Calculated properties

Q: What does HSE06 on r2SCAN geometries give for a Zn atom (bonded to 4 O at 1.92 to 1.99 Å) (the lower in coupling of 2 such) in reduced-density amorphous InGaZnO4 (ρ = 5.53 g cm⁻³) (pristine structure from quench run 6) (remark: such values missed their lab check; a learned potential made the glass)?
A: The electric quadrupole interaction constant C_Q(⁶⁷Zn) is -16.4 MHz.